Computed values

Task: estimate the B2GP-PLYP-D3(BJ)//ωB97X-D3(BJ) result for the gas-phase dissociative electron attachment e⁻ + iPr-fmd → (CH3)2CHNCNCH(CH3)2⁻ + H (parent molecule: the neutral radical of the N,N'-diisopropylformamidinato ligand) (remark: not checked against measurements).
Answer: thermochemical onset at 0 K 1.71 eV

Task: estimate the ωB97M-V//ωB97X-D3(BJ) result for the gas-phase DEA reaction AsHF2 + e⁻ → AsHF⁻ + F (remark: not checked against measurements).
Answer: thermochemical onset at 0 K 3.40 eV

Q: What does B2GP-PLYP-D3(BJ)//ωB97X-D3(BJ) give for dissociative ionization of gas-phase RhF2 by electron impact to give RhF⁺ + F + 2e⁻ (remark: not checked against measurements)?
A: The thermochemical onset at 0 K is 13.53 eV.

Task: estimate the ωB97M-V//ωB97X-D3(BJ) result for the gas-phase dissociative ionization e⁻ + SiF(SH) → Si(SH) + F⁺ + 2 e⁻ (remark: not checked against measurements).
Answer: thermochemical onset at 0 K 23.63 eV

Task: estimate the B2GP-PLYP-D3(BJ)//ωB97X-D3(BJ) result for the electron-attachment-induced cleavage of vapor-phase MnCl(CO)5 into neutral Mn(CO)5 and the atomic chlorine anion (remark: not checked against measurements).
Answer: thermochemical onset at 0 K -1.03 eV

Task: estimate the ωB97M-V//ωB97X-D3(BJ) result for the gas-phase dissociative ionization e⁻ + AlHBr2 → AlHBr⁺ + Br + 2 e⁻ (remark: not checked against measurements).
Answer: thermochemical onset at 0 K 11.52 eV

Q: What does B2GP-PLYP-D3(BJ)//ωB97X-D3(BJ) give for the gas-phase dissociative ionization e⁻ + TaCl4(NEtMe) → TaCl4 + NEtMe⁺ (rearranged) + 2 e⁻ (remark: not checked against measurements)?
A: The thermochemical onset at 0 K is 8.67 eV.

Q: What does B2GP-PLYP-D3(BJ)//ωB97X-D3(BJ) give for the gas-phase ion-pair formation e⁻ + RuMe(CO) → Ru(CO)⁺ + CH3⁻ + e⁻ (remark: not checked against measurements)?
A: The thermochemical onset at 0 K is 10.05 eV.

Task: estimate the CCSD(T)//ωB97X-D3(BJ) result for the gas-phase dissociative ionization e⁻ + HfMe4 → HfMe3⁺ + CH3 + 2 e⁻ (remark: not checked against measurements).
Answer: thermochemical onset at 0 K 9.77 eV

Q: What does PBE0-D3(BJ)//ωB97X-D3(BJ) give for the gas-phase ion-pair formation e⁻ + GeMe(NH2)3 → Ge(NH2)3⁺ + CH3⁻ + e⁻ (remark: not checked against measurements)?
A: The thermochemical onset at 0 K is 9.36 eV.

Task: estimate the B2GP-PLYP-D3(BJ)//ωB97X-D3(BJ) result for the gas-phase dissociative electron attachment e⁻ + AlCl2(OEt) → AlCl(OEt) + Cl⁻ (remark: not checked against measurements).
Answer: thermochemical onset at 0 K 1.46 eV

Q: What does B2GP-PLYP-D3(BJ)//ωB97X-D3(BJ) give for the gas-phase dissociative electron attachment e⁻ + Zr(OiPr)3 → Zr(OiPr)2⁻ + OiPr (remark: not checked against measurements)?
A: The thermochemical onset at 0 K is 4.74 eV.

Task: estimate the ωB97M-V//ωB97X-D3(BJ) result for the gas-phase ion-pair formation e⁻ + AlMe3(PMe3) → AlMe3⁻ + PMe3⁺ + e⁻ (remark: not checked against measurements).
Answer: thermochemical onset at 0 K 8.85 eV

Task: estimate the B2GP-PLYP-D3(BJ)//ωB97X-D3(BJ) result for the gas-phase electron-impact dissociative ionization Si(GeH3)Cl3 + e⁻ → GeH3⁺ + SiCl3 + 2e⁻ (remark: not checked against measurements).
Answer: thermochemical onset at 0 K 11.09 eV

Task: estimate the B2GP-PLYP-D3(BJ)//ωB97X-D3(BJ) result for the gas-phase dissociative electron attachment e⁻ + Pt(acac) → Pt + acac⁻ (acac: acetylacetonato) (remark: not checked against measurements; a ground state's spin is unsure).
Answer: thermochemical onset at 0 K 0.15 eV

Task: estimate the ωB97M-V//ωB97X-D3(BJ) result for the gas-phase dissociative ionization e⁻ + HfCl3(Me-amd) → HfCl3 + Me-amd⁺ (rearranged) + 2 e⁻ (Me-amd: N,N'-dimethylacetamidinato) (remark: not checked against measurements).
Answer: thermochemical onset at 0 K 13.38 eV